Calculated properties

* 2×1-reconstructed Si(001), otherwise H-terminated, reaction GeCl2(g) → GeCl2* (addition to dangling bonds; the Ge atom bridges the two sites) at the two atoms of one dimer (bare Ge and bare Ge), 2.36 nm² cell: RPBE//r²SCAN+rVV10 (remark: not checked against measurements) energy of the product relative to the separated reactants -0.53 eV
* A-type La2O3, oxygen-site vacancy, on the O site with 6 La neighbours at a mean 2.73 Å, net spin 1 μB at charge +1 and 0 μB at charge 0: r²SCAN + one-dimensional multiphonon theory with HSE06 coupling (remark: other routes probably dominate; such values missed their lab check badly, and real capture can be far faster) direct non-radiative multiphonon capture cross-section for electrons at 300 K, defect initially in charge state +1 1.1e-14 cm²
* dissociation of MoBr5 into MoBr4 and Br in the gas phase: B2GP-PLYP-D3(BJ)//ωB97X-D3(BJ) (remark: not checked against measurements) D_0 1.55 eV
* wurtzite AlN with Ga on 12.5% of the cation sites and La on 12.5% of the cation sites, stress-free, one quasi-random Al36Ga6La6N48 cell, single domain: GGA-PBEsol (remark: not checked against measurements) elastic stiffness constant C11 281 GPa, elastic stiffness constant C12 125 GPa, elastic stiffness constant C13 105 GPa, elastic stiffness constant C33 286 GPa, elastic stiffness constant C44 76 GPa
* decomposition of adsorbed Ta(CH3CH(CH2)CH3)Br4 into adsorbed TaBr4 and adsorbed CH3CH(CH2)CH3 on the Al-terminated (110) surface of Al3Ta: RPBE//rev-vdW-DF2 (remark: this method puts whole depositions too far uphill) reaction energy with each species adsorbed separately -1.16 eV
* Si–O bond cleavage in SiF3-OSi(OH)2F (a cluster model of SiO2) by HF together with H3O⁺ in aqueous solution, 3 further explicit waters, etchant at 1 mol/L, its parts already together, associative path: ωB97M-V/C-PCM//B3LYP-D4 (remark: this method missed its lab check; the change with temperature is unreliable) common logarithm of the transition-state theory (TST) rate per bond per second with 1 molar pre-associated etchant at 80 °C 1.7
* gas-phase dissociative ionization e⁻ + GeMe(NH2) → GeMe + NH2⁺ + 2 e⁻: r²SCAN-D4//ωB97X-D3(BJ) (remark: not checked against measurements) thermodynamic threshold (T = 0 K) 14.73 eV
* surface-bound CH2OH on silicon-terminated CoSi2(111): r²SCAN+rVV10//rev-vdW-DF2 (remark: the same calculation in rev-vdW-DF2 missed its lab check) E_form (ref. CH4(g), H2O(g), H2(g)) 1.16 eV